Computed values

the gas-phase silylation TaF5 + Si2Cl6 → Ta(SiCl3)F4 + SiCl3F
functional: ωB97X-D3(BJ)
ΔS of reaction at 1 bar and 298 K: 17.7 J/(mol K)
ZPE correction to ΔH_rxn: 0.9 kJ/mol